Zn3Al2Si3N8 (Pm) was studied in PET-MAD-S 1.6 (machine-learned potential), where its energy of formation equals -0.81 eV per atom.

Within r2SCAN+rVV10, GeO (Pca2_1) is found to have an energy of formation of -1.30 eV per atom. Measurements on GeO (phase not stated) find a formation enthalpy of -254.98 kJ/mol (298 K).

Au2Sn3 (P6_3/mmc) was studied in SG4, where its energy of formation equals -0.21 eV per atom.

Sc2Zn3Si (Fmmm) was studied in vdW-DF-C09, where its energy of formation equals -0.57 eV per atom.

NbS5TeW2 (Cm) was studied in DFT (LDA) (remark: doubtful: it includes the strain energy of another functional's geometry), where its energy of formation equals -0.91 eV per atom.

Within DFT-PBEsol, BrC2CsN2Pd (I4/mmm) is found to have an energy of formation of -0.26 eV per atom.

Within DFT-r2SCAN, MgZr2Ti (P4/mmm) is found to have an energy of formation of 0.00 eV per atom.

RbKSe5 (Cm) was studied in r2SCAN+D3(BJ), where its energy of formation equals -0.71 eV per atom.

BeAg2SiSe4 (I-4) was studied in LAK, where its energy of formation equals -0.48 eV per atom.

Ba3HfO9Sn2 (P-3m1) was studied in DFT-r2SCAN, where its energy of formation equals -2.88 eV per atom.

Within MACE-MPA-0 (machine-learned potential), ordered Mg0.5Cd0.25Zn0.25O (Cmmm) is found to have an energy of formation of -2.00 eV per atom.

Within DFT-HSE06, IrIn2BiO8 (Cmmm) (remark: not the ground state) is found to have an energy of formation of -1.08 eV per atom.

Within DFT (LDA), MoOI3Cl (Cm) is found to have an energy of formation of -1.37 eV per atom.

K2SbScTe4 (P2/m) was studied in PET-OMAD-S+D3(BJ) (machine-learned potential), where its energy of formation equals -0.88 eV per atom.

MoV2 (I4/mmm) was studied in DFT-r2SCAN, where its energy of formation equals -0.09 eV per atom.

Cu2S3Zr (C2/m) was studied in DFT-PBEsol, where its energy of formation equals -0.92 eV per atom.